DFT results

Al on Mo's site in amorphous MoN, mean over sites / PBEsol on r²SCAN geometries (remark: not checked against measurements; a learned potential made the glass; some hops differ from the host atom's; only 2 sites gave a value; sites were chosen for an easy hop of the host's atom) / binding energy to a neighbouring Mo vacancy (positive if they attract): 0.52 eV / activation energy of the vacancy hop relative to Mo's own (barrier difference less binding): -1.15 eV